* RuCo2Ni2RhAl6 (Pmm2): vdW-DF2 DOS near EF (about ±0.4 eV) 0.397 states/eV per atom, spin polarisation of the electronic states near the Fermi level 0.99 %, largest on-site spin moment 0.508 μ_B
* YScCSe (11-20) (R3m), 7.1 Å thick film: LDA ionization potential (IP) 3.96 eV
* IrRh3 (I4/mmm): rev-vdW-DF2 DOS near EF (about ±0.2 eV) 1.133 states/eV per atom, mean Fermi speed 4.957 10⁵ m/s
* HfVBr6 (P-31m): MS0 largest on-site spin moment 2.546 μ_B
* YSc5P6 (C2/m): PET-MAD-S 1.6 (machine-learned potential) bulk modulus B 94 GPa
* Au3InSb2 (100) (I4/mmm), 7.9 Å thick film: SOGGA work function φ 4.60 eV
* CsHg2InSe4 (010) (I222), 12.6 Å thick film: HSE06 surface formation energy 0.09 J m-2
* BaLa4FeCu4O13 (P4/m), v(La)^{0} center, relative to the pure elements, supercell of 46 atoms: PBEsol defect formation energy 8.97 eV
* Nb2Cu (I4/mcm), (101) surface, 7.6 Å film: r²SCAN average nearest-neighbor distance 2.573 Å, geometric slab thickness excluding atomic radii 6.031 Å, minimum nearest-neighbour distance 2.432 Å
* CoPdNi2 (P-6m2), Zn(Pd) center, 1-in-9 replacement: r²SCAN substitution energy E_sub -1.06 eV
* V4AuAsN2 (11-20) (P-6m2), 7.5 Å thick film: PBEsol work function φ 4.37 eV
* MgCu4Zn3 (P4/mmm), neutral Zn vacancy (site 3 of 3), 32-atom cell, from the pure elements: r²SCAN defect formation energy 1.28 eV
* SrMg4AgZn2 (R-3m), Cd substituting for Ag, 1 in 4: r²SCAN+D3(BJ)-ATM substitution energy E_sub 0.20 eV
* cementite-type Cr3C: r²SCAN DOS near EF (about ±0.4 eV) 0.765 states/eV per atom
* NbRhPtZn (I-4m2), neutral H interstitial, 32-atom cell, from the pure elements: PET-OMat-S (machine-learned potential) defect formation energy 0.54 eV
* LaSbO4 (C2/c), P(O) center (4-fold site), 1-in-16 replacement: mTASK total magnetic moment per cell 0.998 μ_B, largest on-site spin moment 0.377 μ_B
* Ag3As2O8 (P-1), v(Ag)^{0} center (5-fold site), relative to the pure elements, supercell of 26 atoms: r²SCAN+SOC (remark: doubtful: it includes the strain energy of another functional's geometry) defect formation energy 1.88 eV
* Th3P4-type La3Se4, I(Se) center, 1-in-16 replacement: optB88-vdW (remark: doubtful: it includes the strain energy of another functional's geometry) substitution energy E_sub 1.51 eV
* Ta2Ni3 (110) (P4/nmm), 4.4 Å thick film: PBEsol work function φ 4.65 eV
* Ga2AlB2As5 (R3m): r²SCAN me* 0.22 m₀
* K2Po (Fm-3m): HSE06 theoretical band-gap energy 2.30 eV
* Ti3VC2N2 (Cm), (010) surface, 7.4 Å film: BEEF-vdW DOS near EF (about ±0.2 eV) 0.485 states/eV per atom
* Ru3P2 (P-3m1): TPSS DOS near EF (about ±0.4 eV) 0.560 states/eV per atom
* Pb3S2Te (P-1), v(Pb)^{0} center (next to 5 S and 1 Te), relative to the pure elements, supercell of 24 atoms: PET-OMat-S (machine-learned potential) defect formation energy 1.94 eV